Computed values

rev-vdW-DF2 run on Sb4As2TeS3 (space group Cm), +1.6% uniaxial strain along [010] finished: cell volume per atom = 26 Å^3/atom
PET-OMat-S (machine-learned potential) run on pyrochlore Sc2Si2O7 (space group Fd-3m), +6.75% shear strain between [001] and [110] finished: E_strained − E_unstrained = 16.72 meV/atom, shear stress = 8.469 GPa
MACE-MPA-0 (machine-learned potential) run on Ta7Co6 (space group No. 166) finished: formation energy per atom = -0.3 eV/atom
OFR2 run on ZrCuGa (space group P63/mmc) finished: average DOS within approximately ±0.2 eV of the Fermi level = 0.764 states/eV per atom